Simulation summary

Task: estimate the harmonic transition-state theory on r2SCAN+rVV10//rev-vdW-DF2 result for the reaction CH<sub>3</sub>NCH* + O* → CH<sub>3</sub>NC* + OH* on the Mo(111) surface (remark: the same calculation in rev-vdW-DF2 missed its lab check on barriers).
Answer: log10 of the forward rate constant in s⁻¹ (200 °C, per site at unit coverages) 4.5, log10 of the forward rate constant in s⁻¹ (300 °C, per site at unit coverages) 5.9, log10 of the forward rate constant in s⁻¹ (400 °C, per site at unit coverages) 6.9 and log10 of the backward rate constant in s⁻¹ (300 °C, per site at unit coverages) 7.8

Q: What does harmonic transition-state theory on optB88-vdW//rev-vdW-DF2 give for the breakup of surface-bound Ru(PF<sub>3</sub>) into surface-bound Ru and PF<sub>3</sub> fragments on (0001)-oriented ruthenium predosed with oxygen to a surface density of 9.8 atoms/nm² (supercell area of 1.02 nm²) (remark: the same calculation in rev-vdW-DF2 missed its lab check on clean surfaces' barriers; the barrier may be too high, as the path starts above the reactants' lowest state; the saddle has no imaginary mode on a rigid slab)?
A: The log10 of the forward rate constant in s⁻¹ (200 °C) is -1.0, the log10 of the forward rate constant in s⁻¹ (300 °C) is 1.3 and the log10 of the forward rate constant in s⁻¹ (400 °C) is 2.9.

Task: estimate the harmonic transition-state theory on r2SCAN+rVV10//rev-vdW-DF2 result for the reaction Ir(EtCp)(chd)* → Ir(chd)* + (EtCp)* on Ir(111) (chd: 1,3-cyclohexadiene) (remark: the same calculation in rev-vdW-DF2 missed its lab check on barriers; DFT didn't follow the whole path; the saddle is mainly another motion than the bond's breaking).
Answer: log10 of the forward rate constant in s⁻¹ (200 °C) 9.8, log10 of the forward rate constant in s⁻¹ (300 °C) 10.3, log10 of the forward rate constant in s⁻¹ (400 °C) 10.7, log10 of the backward rate constant in s⁻¹ (300 °C, per site at unit coverages) -17.2 and log10 of the reaction probability per collision from the gas (300 °C) 0.0

Task: estimate the harmonic transition-state theory on RPBE//rev-vdW-DF2 result for the TiSi<sub>2</sub>(111) surface reaction TiBr<sub>4</sub>* → TiBr<sub>3</sub>* + Br* (C54 structure, Si-terminated slab, 10.3 at./nm² of preadsorbed Cl) (supercell area of 1.36 nm²) (remark: the surface itself rearranges; the layer rearranges into a lower form than its reference; it may split as it lands; the layer has a lower arrangement that the search missed; the saddle has no imaginary mode on a rigid slab; counts from the reactant's rearranged layer; the top may be too high, as its layer is in a higher form than the reactant's; may include a further rebuilding of the surface; may be too fast, as any rise to the separated fragments isn't counted; the reactant is unbound in this method, so this means little).
Answer: log10 of the forward rate constant in s⁻¹ (200 °C) -8.0, log10 of the forward rate constant in s⁻¹ (300 °C) -4.5 and log10 of the forward rate constant in s⁻¹ (400 °C) -2.1

Task: estimate the harmonic transition-state theory on optB88-vdW//rev-vdW-DF2 result for the cleavage of surface-bound acetylacetonate into adsorbed CH<sub>3</sub>C(O)CHC(CH<sub>2</sub>)O and one hydrogen adatom on the (211) face of Rh (acac: acetylacetonate) (remark: the same calculation in rev-vdW-DF2 missed its lab check on barriers).
Answer: log10 of the forward rate constant in s⁻¹ (200 °C) 6.4, log10 of the forward rate constant in s⁻¹ (300 °C) 7.4, log10 of the forward rate constant in s⁻¹ (400 °C) 8.2 and log10 of the backward rate constant in s⁻¹ (300 °C, per site at unit coverages) 6.0

Q: What does harmonic transition-state theory on rev-vdW-DF2 give for the reaction CoH(PF2)(PF3)* → CoH(PF2)* + PF3* on Al/Co-terminated CoAl(110) (remark: this method missed its lab check on barriers; an earlier saddle may be higher)?
A: The log10 of the forward rate constant in s⁻¹ (200 °C) is 5.1, the log10 of the forward rate constant in s⁻¹ (300 °C) is 6.4, the log10 of the forward rate constant in s⁻¹ (400 °C) is 7.3 and the log10 of the backward rate constant in s⁻¹ (300 °C, per site at unit coverages) is 5.8.

Q: What does harmonic transition-state theory on r2SCAN+rVV10//rev-vdW-DF2 give for the reaction NH<sub>3</sub>* + Cl* → NH<sub>2</sub>* + HCl* on the Cu(111) surface (remark: the same calculation in rev-vdW-DF2 missed its lab check on barriers)?
A: The log10 of the forward rate constant in s⁻¹ (200 °C, per site at unit coverages) is -5.1, the log10 of the forward rate constant in s⁻¹ (300 °C, per site at unit coverages) is -1.9, the log10 of the forward rate constant in s⁻¹ (400 °C, per site at unit coverages) is 0.3 and the log10 of the backward rate constant in s⁻¹ (300 °C, per site at unit coverages) is 12.5.

Q: What does harmonic transition-state theory on RPBE//rev-vdW-DF2 give for the reaction MoCp2* → Mo(Cp)* + (Cp)* on Si-terminated tetragonal MoSi2(112) (remark: the saddle is mainly another motion than the bond's breaking)?
A: The log10 of the forward rate constant in s⁻¹ (200 °C) is 10.8, the log10 of the forward rate constant in s⁻¹ (300 °C) is 11.2 and the log10 of the forward rate constant in s⁻¹ (400 °C) is 11.5.

Q: What does harmonic transition-state theory on rev-vdW-DF2 give for the reaction MoO2(NH2)Br* + H* → MoO2(NH2)* + HBr* on Mo/N-terminated β-Mo2N(001) (remark: this method missed its lab check on barriers; the program warned about an electronic state; probably too high; no saddle, and the path may rise further)?
A: The log10 of the forward rate constant in s⁻¹ (200 °C, per site at unit coverages) is -12.0, the log10 of the forward rate constant in s⁻¹ (300 °C, per site at unit coverages) is -7.3 and the log10 of the forward rate constant in s⁻¹ (400 °C, per site at unit coverages) is -4.0.

Q: What does harmonic transition-state theory on r2SCAN+rVV10//rev-vdW-DF2 give for the reaction SiHN(C(CH3)(NCH(CH3)2))(CH(CH3)2)* → SiN(C(CH3)(NCH(CH3)2))(CH(CH3)2)* + H* on Co/Si-terminated CoSi2(110) (remark: the same calculation in rev-vdW-DF2 missed its lab check on barriers; the saddle has no imaginary mode on a rigid slab; the surface itself rearranges)?
A: The log10 of the forward rate constant in s⁻¹ (200 °C) is 5.1, the log10 of the forward rate constant in s⁻¹ (300 °C) is 6.6, the log10 of the forward rate constant in s⁻¹ (400 °C) is 7.6 and the log10 of the backward rate constant in s⁻¹ (300 °C, per site at unit coverages) is 0.6.